| Compound | Symmetry | System | Theory | Result |
|---|---|---|---|---|
| (101) tetragonal NiRuSi4 surface | P4/mmm, #123 | 9.6 Å film | DFT-PBE | average nearest-neighbor distance 2.350 Å; slab thickness between the outermost nuclei 7.765 Å; shortest interatomic distance 2.296 Å |
| (110) tetragonal PaYO4 surface | I4_1/amd, #141 | 5.7 Å film | DFT (r2SCAN) | average nearest-neighbor distance 2.172 Å; slab thickness between the outermost nuclei 3.936 Å; shortest interatomic distance 2.099 Å |
| BaCl2 | P-62m | (10-10) surface, 20.7 Å film | DFT-PBEsol | average nearest-neighbor distance 3.060 Å; slab thickness between the outermost nuclei 19.54 Å; shortest interatomic distance 2.935 Å |
| (11-20) trigonal SnPdAuIn surface | P3m1, #156 | 4.2 Å film | DFT-PBEsol | average nearest-neighbor distance 2.685 Å; slab thickness between the outermost nuclei 3.092 Å; shortest interatomic distance 2.660 Å |
| Hf6Te5SeS6 | - | two-dimensional crystal | DFT-PBEsol | average nearest-neighbor distance 2.616 Å; z_max − z_min of the atomic positions 3.741 Å; length of lattice vector a 6.439 Å; unit cell dimension b 11.24 Å; average bond length from Se to its 3 closest atoms 2.660 Å; average bond length from Te to its 3 closest atoms 2.878 Å |
| InAs | - | (110) slab, about 9 Å thick, with Sb for the outermost As | DFT-PBEsol | average nearest-neighbor distance 2.647 Å; z_max − z_min of the atomic positions 7.521 Å; separation between a replacement atom and the closest atom in the rest of the thin film 2.757 Å |
| AlGaN2 | P3m1 | (11-20) surface, 7.9 Å film | DFT-PBEsol | average nearest-neighbor distance 1.861 Å; slab thickness between the outermost nuclei 6.399 Å; shortest interatomic distance 1.796 Å |
| (010) orthorhombic Pt3Sc2Si2 surface | Pbam, #55 | 8.7 Å film | DFT (r2SCAN) | average nearest-neighbor distance 2.537 Å; slab thickness between the outermost nuclei 7.116 Å; shortest interatomic distance 2.386 Å |
| (100) monoclinic W2NbCN2 surface | C2, #5 | 12.1 Å film | DFT-PBEsol | average nearest-neighbor distance 2.120 Å; slab thickness between the outermost nuclei 10.93 Å; shortest interatomic distance 2.039 Å |
| trigonal PtS2 | P-3m1, #164 | two-dimensional crystal, 2 layers | PBE+D3(BJ) | average nearest-neighbor distance 2.391 Å; z_max − z_min of the atomic positions 7.250 Å; mean interlayer d-spacing 4.781 Å |
| TiVO4 | I-4m2 | (100) surface, 5.7 Å film | DFT-PBE | average nearest-neighbor distance 1.853 Å; slab thickness between the outermost nuclei 4.573 Å; shortest interatomic distance 1.752 Å |
| (100) tetragonal GaLaBaO4 surface | I4mm, #107 | 7.9 Å film | DFT-PBE | average nearest-neighbor distance 2.144 Å; slab thickness between the outermost nuclei 6.538 Å; shortest interatomic distance 1.885 Å |